{"compound": "ZrNbGe2Sb2", "space_group": "P4mm", "system": "-3% biaxial strain in the (001) plane", "method": "rev-vdW-DF2", "cell volume per atom [Å3/atom]": 19.9}
{"compound": "orthorhombic SnSi₃C₂Ge₂", "space_group": "Pmm2, no. 25", "method": "PBEsol", "cell volume per atom [Å3/atom]": 16.3}
{"compound": "trigonal BaCd₂O₃", "space_group": "P3̄m1, no. 164", "method": "optPBE-vdW", "cell volume per atom [Å3/atom]": 16.0}
{"compound": "tetragonal Sc₃Pd₂Ni", "space_group": "P4/mmm, no. 123", "method": "r2SCAN", "cell volume per atom [Å3/atom]": 17.1}